Calculated properties

We ran r2SCAN+rVV10 on GaRhSr2 (R3m) and found that its mean Bader atomic volume of strontium is 36.3 Å3, its mean Bader atomic volume of rhodium is 33.5 Å3 and its mean Bader atomic volume of gallium is 23.5 Å3.
When Mg4RhPt (C2/m) is calculated with r2SCAN, the width of the hyperbolic frequency range is 0.00 eV and the average interband dielectric loss factor ε″ over the 800–2500 nm band is 35.
We ran r2SCAN on CuLi2NaH4 (I-42m) and found that its valence-band hole effective mass within the ab plane is 1.4 m_e and its hole effective mass along [001] is 0.71 m_e.
We ran r2SCAN on the 121Sb Mössbauer spectrum of Sc2SbS (R-3m) and found that its Sb Mössbauer shift δ (w.r.t. InSb) is 1.40 mm/s, its quadrupole coupling eQV_zz at the Sb site is 0.81 mm/s, its electric field gradient (EFG) Vzz at antimony nuclei is -1.86 ×10²¹ V/m² and its EFG asymmetry (Sb) is 0.00.
We ran r2SCAN+U on RhNi2Mg2O6 (C2/m) and found that its Ni magnetic moment is 1.63 μB and its Rh magnetic moment is -0.42 μB.
When Ba2NF (R3m) is calculated with r2SCAN, the me* is 0.73 m_e.
When PtPd2MgB (P4/mmm) is calculated with r2SCAN, the density of states at the Fermi level is 0.50 per eV per atom.
We ran r2SCAN shifted to the HSE06 gap on PbP2O6 (P21/c) and found that its energy at which direct absorption first reaches 1 per micrometre is 6.25 eV, its calculated E_onset − Eg is 0.35 eV, its energy at which direct absorption first reaches 10 per micrometre is 6.53 eV, its absorption coefficient at 589 nm from direct transitions is 0.00 per μm and its maximum theoretical PV efficiency for a 0.5-micrometer-thick absorber (direct absorption only) is 0.0 %.
When Cu2BaF8 (C2) is calculated with r2SCAN, the energy above the convex hull is 77 meV per atom, the cohesive energy is 3.85 eV atom⁻¹ and the ρ is 4.05 g/cm³.
When AgPt3Ba2Ge4 (P-4m2) is calculated with r2SCAN, the total DOS at the Fermi energy calculated with SOC is 0.50 per eV per atom.
We ran r2SCAN on RuNiZr4 (I422) and found that its Ni quadrupolar coupling magnitude is 5.04 MHz, its maximum nickel nuclear quadrupole resonance (NQR) frequency is 2.52 MHz, its electric field gradient (EFG) Vzz at ruthenium nuclei is -8.92 ×10²¹ V/m², its EFG asymmetry (Ru) is 0.00, its Ru quadrupolar coupling magnitude is 99.2 MHz and its maximum ruthenium nuclear quadrupole resonance (NQR) frequency is 29.8 MHz.
We ran r2SCAN+rVV10 on Bi2Ga2Ba (I4/mmm) and found that its ε1 at 633 nm is 11 and its imaginary part of the relative permittivity at 633 nm is 14.
When C4H20FO4P (I41/a) is calculated with r2SCAN+rVV10, the me* is 0.55 m_e.
When Au6Sr2Ba (P6/mmm) is calculated with r2SCAN, the unscreened Drude ħω_p is 4.73 eV, the lowest unscreened intraband plasma energy over electric-field directions is 3.67 eV, the lowest-energy plasmon is 7.65 eV, the plasmonic figure of merit −ε′/ε″ at 633 nm is 0.12, the fraction of incident sunlight absorbed by an opaque specimen is 48 % and the T_vis of a 10 nm film is 41 %.
When Al2IrTa3C (Fd-3m) is calculated with r2SCAN, the interband ε2 at 0.5 eV is 65, the interband ε2 at 0.75 eV is 69, the interband ε2 at 1 eV is 36, the interband ε2 at 1.25 eV is 27, the interband ε2 at 1.5 eV is 26 and the interband ε2 at 2 eV is 20.
We ran r2SCAN on AgCu3 (Cmcm) and found that its volume per atom is 13.0 Å³ per atom.
When SnZrO4 (I41/a) is calculated with r2SCAN, the electric field gradient (EFG) Vzz at oxygen nuclei is 6.17 ×10²¹ V/m², the EFG asymmetry (O) is 0.31, the O quadrupolar coupling magnitude is 3.82 MHz and the maximum oxygen nuclear quadrupole resonance (NQR) frequency is 1.13 MHz.
When La2PtP2 (P63/mmc) is calculated with r2SCAN, the interband ε2 at 3 eV is 8.9 and the interband ε2 at 5 eV is 8.1.
We ran r2SCAN on AgCuRh (P4/nmm) and found that its volume per atom is 14.2 Å³ per atom.
We ran r2SCAN on Pt4HfScGe2 (Amm2) and found that its mean Bader atomic volume of scandium is 10.4 Å3, its mean Bader atomic volume of hafnium is 13.0 Å3, its mean Bader atomic volume of platinum is 20.7 Å3 and its mean Bader atomic volume of germanium is 13.4 Å3.
When VFe2Te4 (C2/m) is calculated with r2SCAN, the mean Bader atomic volume of iron is 13.4 Å3, the mean Bader atomic volume of vanadium is 12.1 Å3 and the mean Bader atomic volume of tellurium is 35.8 Å3.
We ran r2SCAN on Cr2CAs (R-3m) and found that its electric field gradient (EFG) Vzz at chromium nuclei is 0.15 ×10²¹ V/m², its EFG asymmetry (Cr) is 0.00, its Cr quadrupolar coupling magnitude is 0.546 MHz, its maximum chromium nuclear quadrupole resonance (NQR) frequency is 0.273 MHz, its electric field gradient (EFG) Vzz at carbon nuclei is 0.11 ×10²¹ V/m² and its EFG asymmetry (C) is 0.00.
We ran r2SCAN on Sn3ScCa4 (I4/mcm) and found that its Sc quadrupolar coupling magnitude is 3.60 MHz and its maximum scandium nuclear quadrupole resonance (NQR) frequency is 0.771 MHz.
We ran r2SCAN on PdNi3TiZrHfAs4 (Pm) and found that its occupation n_3d per Ni atom is 8.9, its centroid of the occupied Ni 3d PDOS (EF = 0) is -2.32 eV, its occupation n_4d per Pd atom is 9.1, its centroid of the occupied Pd 4d PDOS (EF = 0) is -4.01 eV, its occupation n_4s per As atom is 1.6 and its centroid of the occupied As 4s PDOS (EF = 0) is -12.27 eV.
When SrPb2Sb2 (R-3m) is calculated with r2SCAN+rVV10, the interband ε2 at 3 eV is 26 and the interband ε2 at 5 eV is 3.2.
We ran r2SCAN+rVV10 on Cs2SnSe3 (C2/m) and found that its incompressibility is 15 GPa.
We ran r2SCAN on Al20V2Y (Fd-3m) and found that its partial DOS of Y 4d states at EF per eV and Y atom is 0.50, its partial DOS of V 3d states at EF per eV and V atom is 0.76 and its partial DOS of Al 3p states at EF per eV and Al atom is 0.18.
We ran r2SCAN on Al2ZrSc9 (P4/mmm) and found that its Al quadrupolar coupling magnitude is 1.96 MHz and its maximum aluminum nuclear quadrupole resonance (NQR) frequency is 0.588 MHz.
When HfSc (P-6m2) is calculated with r2SCAN, the mean Bader atomic volume of scandium is 14.5 Å3 and the mean Bader atomic volume of hafnium is 31.9 Å3.
When Pt6RhTi2 (C2/m) is calculated with r2SCAN, the ρλ product along the least favorable axis is 16.7 ×10⁻¹⁶ Ω m².
We ran r2SCAN on In3Pd2Ti2Sc (Amm2) and found that its largest local spin moment inside an integration sphere is 0.63 μB, its average spin splitting in the highest 1 eV of occupied states is 0.088 eV, its average spin splitting in the lowest 1 eV of unoccupied states is 0.066 eV and its maximal spin polarization P of the charge current is 10 %.
When ScHf2NiIr2Al3 (Amm2) is calculated with r2SCAN, the incompressibility is 160 GPa.